DFT results

Ru(EtCp)2 adsorbed on chlorinated rutile TiO2(110), with 2.6 terminal Cl and 2.6 bridging Cl per nm², coverage 0.87 × 10¹⁴ cm⁻², molecular state | r2SCAN+rVV10 (remark: the gap nearly closes, so it's sensitive to the cell and method) | shortest non-bonded adsorbate H to surface Ti distance: 2.71 Å | largest adsorption-induced change in Ru-C bond length: 0.040 Å